First-principles data

r2SCAN+rVV10 predicts that polar orthorhombic (Pca21) HfO<sub>2</sub> with Mg on 3.12% of the cation sites and compensating vacancies on 1.56% of the O sites (coherent with the (001) plane of the polar phase at +2% biaxial strain, in its own most stable orientation, one SQS supercell (Hf<sub>31</sub>MgO<sub>63</sub>)) has an effective coordination number of Mg of 5.2, a mean bond length of Mg of 2.100 Å, an effective coordination number of Hf of 6.6, a mean bond length of Hf of 2.135 Å, an effective coordination number of O of 3.4 and a mean bond length of O of 2.134 Å.